Calculations on a freestanding sheet of rhombohedral chromium(III) chloride (2-layer) with rVV10 yield a CBM depth below vacuum of 5.03 eV.
With DFT-LDA, we obtain for a freestanding sheet of Sc4Se3Te3 (space group P2/m) (2-layer) a CBM depth below vacuum of 5.23 eV.
Calculations on the (1 0 0) SnSiGe2 surface (space group C2/m) (H-passivated thin film, t = 20.5 Å) with DFT (PBE) yield a CBM depth below vacuum of 4.26 eV.
With r2SCAN meta-GGA, we obtain for a freestanding sheet of HfZrS2Te2 (remark: doubtful) a CBM depth below vacuum of 4.72 eV.
When Cs2O (R-3m) is measured, the electron affinity is 0.6 eV (approximate). With DFT (PBEsol), we obtain for the (11-20) anti-CdCl2-type cesium oxide surface (space group R-3m) (8.3 Å slab) a CBM depth below vacuum of 1.29 eV.
With DFT (PBEsol), we obtain for the (0 1 0) Ca4CTeI2 surface (space group C2/m) (6.2 Å slab) a CBM depth below vacuum of 2.25 eV.
Calculations on the (11-20) surface of GaAlNP (space group P3m1) (5.2 Å film) with MS2 yield a CBM depth below vacuum of 3.94 eV.
With r2SCAN meta-GGA, we obtain for the (110) surface of diamond cubic Si (space group Fd-3m) (9.7 Å film, hydrogen-capped) a CBM depth below vacuum of 3.58 eV.
Calculations on the (1 0 0) orthorhombic magnesium germanium nitride surface (8.3 Å slab) with DFT (PBEsol) yield a CBM depth below vacuum of 3.53 eV.
Calculations on the (1 1 0) beta-magnesium pyrophosphate surface (space group C2/m) (15.0 Å slab) with DFT (PBE) yield a CBM depth below vacuum of 2.32 eV.
Calculations on a sheet of Bi3SbS6 with DFT (PBE) (remark: doubtful) yield a CBM depth below vacuum of 5.23 eV.
Calculations on the (1 0 0) InAl2P2As surface (space group Imm2) (4.0 Å slab) with DFT (PBEsol) yield a CBM depth below vacuum of 3.77 eV.